First-principles data

compound  symmetry  theory  orientationally averaged effective hole mass (harmonic average) [m_0]
SnO2  P63mc  PBE+D3(BJ)  1.570